Calculated properties

fully strained Al0.25Ga0.75N epilayer on GaN(0001), Ga atom (bonded to 3 N at 1.97 to 2.08 Å and 1 Ga at 2.67 Å; 1.8 Å from the defect's centre; 3.5 Å into the GaN from the interface at the Ga face (0001) of GaN) at an N vacancy (charge -1; 4.2 Å into the GaN from the interface at the Ga face (0001) of GaN) in a stack by hybrid DFT (HSE06) (remark: one small model of the interface; the alloy is an ordered stand-in) -> Ga IAO charge (ground state) 0.54 e